Calculated properties

intermetallic Mn5Al [Cmmm]; r²SCAN; manganese 3d density of states at the Fermi energy per eV per manganese atom 0.52; aluminum 3p density of states at the Fermi energy per eV per aluminum atom 0.30
intermetallic Mg3NiIn [Pmma]; r²SCAN; nickel 3d density of states at the Fermi energy per eV per nickel atom 0.38; indium 5s density of states at the Fermi energy per eV per indium atom 0.092; indium 5p density of states at the Fermi energy per eV per indium atom 0.48
Gd3AlO (gadolinium aluminum oxide) [Pm-3m]; r²SCAN; gadolinium 5d density of states at the Fermi energy per eV per gadolinium atom 0.47; gadolinium 4f density of states at the Fermi energy per eV per gadolinium atom 0.045; aluminum 3p density of states at the Fermi energy per eV per aluminum atom 0.090; oxygen 2p density of states at the Fermi energy per eV per oxygen atom 0.049
Al2Cu2HfNi2Ti [P-4m2]; r²SCAN; hafnium 5d density of states at the Fermi energy per eV per hafnium atom 0.70; titanium 3d density of states at the Fermi energy per eV per titanium atom 0.81; nickel 3d density of states at the Fermi energy per eV per nickel atom 0.45; copper 3d density of states at the Fermi energy per eV per copper atom 0.15; aluminum 3p density of states at the Fermi energy per eV per aluminum atom 0.25
intermetallic Y6CoPt2 [P21/c]; r²SCAN; yttrium 4d density of states at the Fermi energy per eV per yttrium atom 0.87; cobalt 3d density of states at the Fermi energy per eV per cobalt atom 0.34; platinum 5d density of states at the Fermi energy per eV per platinum atom 0.11
intermetallic Sc4MgCu2Ag [R-3m]; r²SCAN; scandium 3d density of states at the Fermi energy per eV per scandium atom 1.05; copper 3d density of states at the Fermi energy per eV per copper atom 0.12; silver 4d density of states at the Fermi energy per eV per silver atom 0.053
intermetallic La5Ru2Bi [I4/mcm]; r²SCAN; lanthanum 5d density of states at the Fermi energy per eV per lanthanum atom 0.82; lanthanum 4f density of states at the Fermi energy per eV per lanthanum atom 0.080; ruthenium 4d density of states at the Fermi energy per eV per ruthenium atom 0.31; bismuth 6s density of states at the Fermi energy per eV per bismuth atom 0.017; bismuth 6p density of states at the Fermi energy per eV per bismuth atom 0.16
NSbZr3 [Cmcm]; r²SCAN; zirconium 4d density of states at the Fermi energy per eV per zirconium atom 0.56; antimony 5s density of states at the Fermi energy per eV per antimony atom 0.009; antimony 5p density of states at the Fermi energy per eV per antimony atom 0.12; nitrogen 2p density of states at the Fermi energy per eV per nitrogen atom 0.056
intermetallic Sc5AlSn3 [P63/mcm]; r²SCAN; scandium 3d density of states at the Fermi energy per eV per scandium atom 1.17; aluminum 3p density of states at the Fermi energy per eV per aluminum atom 0.65; tin 5s density of states at the Fermi energy per eV per tin atom 0.018; tin 5p density of states at the Fermi energy per eV per tin atom 0.23
intermetallic La4Ag2In5 [P2/m]; r²SCAN; lanthanum 5d density of states at the Fermi energy per eV per lanthanum atom 1.15; lanthanum 4f density of states at the Fermi energy per eV per lanthanum atom 0.12; silver 4d density of states at the Fermi energy per eV per silver atom 0.047; indium 5s density of states at the Fermi energy per eV per indium atom 0.043; indium 5p density of states at the Fermi energy per eV per indium atom 0.50
intermetallic MnPt5 [P4/mmm]; r²SCAN; manganese 3d density of states at the Fermi energy per eV per manganese atom 0.24; platinum 5d density of states at the Fermi energy per eV per platinum atom 1.23
C3Hf2Nb4S3 [C2/c]; r²SCAN; hafnium 5d density of states at the Fermi energy per eV per hafnium atom 0.27; niobium 4d density of states at the Fermi energy per eV per niobium atom 0.57; carbon 2p density of states at the Fermi energy per eV per carbon atom 0.067; sulfur 3p density of states at the Fermi energy per eV per sulfur atom 0.084
intermetallic Pd2Zn2In [P4/mbm]; r²SCAN; palladium 4d density of states at the Fermi energy per eV per palladium atom 0.20; zinc 3d density of states at the Fermi energy per eV per zinc atom 0.007; indium 5s density of states at the Fermi energy per eV per indium atom 0.089; indium 5p density of states at the Fermi energy per eV per indium atom 0.48
Sr6Al7O16 (strontium aluminum oxide) [I-43d]; r²SCAN; strontium 4d density of states at the Fermi energy per eV per strontium atom 0.099; aluminum 3p density of states at the Fermi energy per eV per aluminum atom 0.027; oxygen 2p density of states at the Fermi energy per eV per oxygen atom 0.016
PtAgSn2 [P-3m1]; r²SCAN; platinum 5d density of states at the Fermi energy per eV per platinum atom 0.23; silver 4d density of states at the Fermi energy per eV per silver atom 0.072; tin 5s density of states at the Fermi energy per eV per tin atom 0.076; tin 5p density of states at the Fermi energy per eV per tin atom 0.43
CuHfSn2S5 (copper hafnium tin sulfide) [Cmc21]; r²SCAN; copper 3d density of states at the Fermi energy per eV per copper atom 0.89; hafnium 5d density of states at the Fermi energy per eV per hafnium atom 0.15; tin 5s density of states at the Fermi energy per eV per tin atom 0.17; tin 5p density of states at the Fermi energy per eV per tin atom 0.093; sulfur 3p density of states at the Fermi energy per eV per sulfur atom 0.42